| Formula | Space group | Method | Remark | Result |
|---|---|---|---|---|
| NiO<sub>4</sub>Ta | I4<sub>1</sub>md | Boltzmann equation in r2SCAN+U | without scattering by spins | r2SCAN+U Boltzmann-transport phonon thermal conductivity anisotropy factor (highest/lowest direction) at T = 300 K 1.30; lowest directional κ<sub>L</sub> at 300 K (r2SCAN+U, phonon BTE) 7.71 W/mK; isotropically averaged lattice contribution to the thermal conductivity at 300 K (DFT+U, r2SCAN functional) 8.50 W/mK |
| orthorhombic CuO<sub>2</sub>Sr | - | Boltzmann equation in r2SCAN+U | without scattering by spins | r2SCAN+U Boltzmann-transport phonon thermal conductivity anisotropy factor (highest/lowest direction) at T = 300 K 2.16; lowest directional κ<sub>L</sub> at 300 K (r2SCAN+U, phonon BTE) 5.23 W/mK; r2SCAN+U BTE lattice thermal conductivity κ<sub>lat</sub> at 300 K, averaged over x, y and z 7.62 W/mK; κ<sub>l</sub>,avg at T = 300 K and grain size d = 20 nm from r²SCAN+U 3.4 W/mK |